1. tetragonal TiRh4Zn2Mg (space group P4/mmm), fixed TiRh4Zn2Al cell: r²SCAN+D3(BJ) calculated energy band gap 0.00 eV